* Hf/C co-substituted zinc-blende AlN with cation-site Hf and anion-site C fractions of 2.08% and 2.08% respectively, stress-free, one quasi-random Al47HfCN47 cell: DFT (LDA) (remark: not checked against measurements) energy above the wurtzite phase 51.7 meV per formula unit
* wurtzite GaN, bismuth atom occupying a gallium lattice site, charge +2, no free-carrier scattering, 1e20 defects/cm³: PBEsol (partly with r²SCAN force constants) + T-matrix and Boltzmann transport (remark: the same calculation in r2SCAN missed its lab check on dopants that give free carriers; the defect's scattering is probably a little low; from a small supercell, whose images affect the defect strongly) avg. phonon-defect scattering rate (ΔIFC only, f = 1 THz) 0.026 ns⁻¹, avg. phonon-defect scattering rate (ΔIFC only, f = 1.5 THz) 0.16 ns⁻¹, avg. phonon-defect scattering rate (ΔIFC only, f = 2 THz) 0.57 ns⁻¹, avg. phonon-defect scattering rate (ΔIFC only, f = 3 THz) 4.3 ns⁻¹, avg. phonon-defect scattering rate (ΔIFC only, f = 4 THz) 46 ns⁻¹, avg. phonon-defect scattering rate (ΔIFC only, f = 6 THz) 31 ns⁻¹
* β-Ga2O3 [C2/m], pair made of a calcium atom occupying a gallium lattice site and an iron atom occupying a gallium lattice site, in its lowest form at each charge: DFT-HSE06 (remark: not checked against measurements) (+/0) donor level above the valence band 0.61 eV, d(E_T − E_V)/dp, +1/0 level 18 meV/GPa, d(E_C − E_T)/dp, +1/0 level 28 meV/GPa
* O vacancy with 2 added H near the interface of Al2O3 on Ga-terminated GaAs(001), 0.1 Å into the amorphous Al2O3 from interface 1, the upper cation-terminated (001) face of GaAs against Al2O3: DFT-HSE06 (remark: one site in one model; a metastable level; the passivant doesn't stay bonded at the defect; includes a wider rearrangement of the stack; this method missed its lab check) (+4/+3) charge transition level above the VBM of GaAs 0.56 eV, (+3/+2) charge transition level above the VBM of GaAs 0.18 eV